Formula & Space group & Case & Functional & Remark & Result & observed \\
\hline
Pd$_2$SnSb(10-11) surface & P-6m2, hexagonal & - & r²SCAN & - & γ$_{surf}$ 0.94 J/m² & - \\
HfW$_2$O$_8$ & C2/c, monoclinic & gap: HSE06, wavelength: 589, thickness: 500 & r2SCAN with independent particles and HSE06's gap, at 589 nm & - & real part of the refractive index at 589 nm (provided the direct gap exceeds the photon energy) 2.12; birefringence Δn at 589 nm for a photon energy below the direct gap 0.142 & - \\
Ca$_2$Pd$_3$AuSi$_4$ & P-4m2, tetragonal & - & r²SCAN & - & E$_f$ -0.74 eV/atom & - \\
Ta$_4$NiGe & P4/mcc, tetragonal & - & r²SCAN & - & ρ 14.67 g/cm^3; energy relative to competing phases 45 meV atom⁻¹; cohesion energy 7.05 eV/atom; DOS(E$_F$) 0.65 per eV per atom & - \\
Ca4Al6O13 & I-43m & (321) surface & r²SCAN & may be polar & γ$_{surf}$ 1.50 J/m² & - \\
NiRh$_3$ & I4/mmm, tetragonal & - & GGA-PBEsol & - & bulk elastic modulus 271 GPa & - \\
Sr$_3$Al$_2$O$_6$(21-34) surface & R32, rhombohedral & - & r²SCAN & may be polar & γ$_{surf}$ 1.25 J/m² & - \\
LaNi$_2$Rh$_3$ & P6/mmm, hexagonal & pair: Ni Rh & a learned potential & - & minimum ΔE$_{swap}$ for one atom pair (MLIP energies and geometries, no DFT relaxation) 0.30 eV; machine-learned potential energy difference, lowest competing ordering minus the given structure, in cells relaxed by that potential and not by DFT (smallest cells, or any size if clearly below that structure) 43 meV atom⁻¹ & - \\
SrAg$_4$Ga$_8$ & I4/mmm, tetragonal & - & r²SCAN & - & modulus of rigidity 23 GPa; tensile modulus 61 GPa & - \\
AgCuZnSiTeS$_3$ & P1, triclinic & - & r²SCAN & - & bulk elastic modulus 67 GPa & - \\
In$_2$SiTe$_4$ & I-4, tetragonal & - & r2SCAN+rVV10 & - & ρ 5.10 g/cm^3; energy relative to competing phases 248 meV atom⁻¹; cohesion energy 2.97 eV/atom & - \\
Fe$_5$Pt$_4$ & I4/mmm, tetragonal & - & r²SCAN & - & largest local moment 3.30 Bohr magnetons; spontaneous magnetization 1.62 T; magnitude of the spin polarization at the Fermi level 55 %; energy change from FM to the most stable non-FM ordering 10 meV per magnetic atom & - \\
HfPt$_4$(115) surface & P4/mmm, tetragonal & - & the study of adsorption in HSE06+D4 (starting from r2SCAN's structures) & - & adsorption energy of hydrogen from HSE06 with the D4 dispersion correction -0.98 eV; adsorption energy of sulfur from HSE06 with the D4 dispersion correction -2.43 eV; ΔE_H* − ΔE_S* at the HSE06-D4 level 1.44 eV & - \\
Ag$_2$ZrTeO$_6$ & R-3, rhombohedral & - & r²SCAN & - & modulus of rigidity 74 GPa; tensile modulus 195 GPa & - \\
BaAl4S7 & Pmn21 & (101) surface & r²SCAN & - & γ$_{surf}$ 0.54 J/m² & - \\
Nb8Rh & I4/mmm & - & r²SCAN & - & bulk elastic modulus 192 GPa & - \\
Tl$_2$Cu$_2$S$_3$(101) surface & Pnma, orthorhombic & - & r²SCAN & - & vacuum work function 4.22 eV & - \\
AgZnGaTe3 & C2221 & - & a calculation of effective masses (r2SCAN on HSE06's structure, without spin-orbit coupling) & - & splitting between the spin-up and spin-down valence band maxima 0.00 eV & - \\
Mg3RhSn & Cmcm & (113) surface & r²SCAN & - & γ$_{surf}$ 1.02 J/m² & - \\
SrIrIn$_2$ & Cmcm, orthorhombic & - & GGA-PBEsol & - & modulus of rigidity 30 GPa; tensile modulus 78 GPa & - \\
BaSi$_2$O$_5$ & Pnma, orthorhombic & - & HSE06 & - & calculated VBM–CBM gap 6.67 eV & - \\
YNi$_4$Si(201) surface & Cmmm, orthorhombic & spin-restricted & r²SCAN & - & γ$_{surf}$ 2.05 J/m² & - \\
beta-GaS & P6$_3$/mmc, hexagonal & - & vdW-DF3-opt2 & - & ρ 3.88 g/cm^3; energy relative to competing phases -91 meV atom⁻¹ & density = 3.75 g/cm³ (hexagonal) \\
LiYI$_4$ & P2/m, monoclinic & - & the RPA on parting layers (on PBEsol's orbitals, with r2SCAN+D4's spacing and relaxation) & - & ACFDT-RPA exfoliation energy E$_{exf}$ 8.7 meV/Å² & - \\
YNiAl$_4$(112) surface & Cmcm, orthorhombic & - & the study of adsorption in BEEF-vdW (on RPBE's structures) & - & standard deviation of the chlorine adsorption energy over the BEEF-vdW ensemble 0.18 eV & - \\
Sc$_3$HgN(110) surface & Pm-3m, cubic & - & r²SCAN & - & γ$_{surf}$ 1.82 J/m² & - \\
LiZn$_2$GaS$_4$ & I-42m, tetragonal & - & r2SCAN+rVV10 & - & atomic volume 19.4 Å3/atom & - \\
MgZn$_2$N$_2$ & P-3m1, trigonal & - & HSE06+D3 & - & calculated VBM–CBM gap 1.68 eV & - \\
Cs$_4$Ge$_3$I$_{10}$ & I4/mmm, tetragonal & - & G0W0 with spin-orbit coupling & - & calculated VBM–CBM gap 1.07 eV & - \\
EuPd$_2$Al & Pnma, orthorhombic & - & r²SCAN & - & ρ 8.36 g/cm^3; energy relative to competing phases 42 meV atom⁻¹; cohesion energy 4.29 eV/atom; DOS(E$_F$) 0.71 per eV per atom & - \\
Mn$_2$RuSi & F-43m, cubic & - & r²SCAN & - & modulus of rigidity 57 GPa; tensile modulus 151 GPa & - \\
Sr2Ti3O8 & C2/m & ion: Cu, by: interstitial, directions: 1 & a learned potential (on structures that it relaxed and DFT didn't) & - & MLIP migration barrier of interstitial Cu along the lowest-energy path 0.787 eV & - \\